Formula  Space group  System  Theory  Remark  Electronic density of states near the Fermi level (within about 0.4 eV) [states/eV per atom]
rhombohedral LaRh2NiGa4  R-3m  neutral Ga on the Ni site, periodic cell with 32 atoms  SG4  -  0.505
trigonal Hf2ZrSeTe5  P3m1  substitutional Bi on the Hf site (next to 6 Te), 1 in every 8 substituted  optB88-vdW  -  0.276
triclinic TaW2MoS8  P1  neutral S monovacancy (site 6 of 8), periodic cell with 24 atoms  HSE06+D3(BJ)  doubtful: the average over energy may be far from the value at the Fermi level itself, and can even change the other way  0.075
Y6AsSb5  C2/m  neutral Sb vacancy (site 1 of 3), 36-atom cell  DFT (LDA)  -  0.257
C15 TiCr2  -  substitutional Ta on the Ti site, 1 in every 8 substituted  hybrid DFT (HSE06)  -  0.377
tetragonal CuInSn  P4/nmm  neutral Cu on the In site, periodic cell with 24 atoms  DFT (PBEsol)  -  0.381
orthorhombic Ag2TeSe4  Pbam  substitutional Sb on the Se site (2-fold site), 1 in every 16 substituted  DFT (PBEsol)  -  0.409
monoclinic Sn5Te6  C2/m  -  hybrid DFT (HSE06)  -  0.450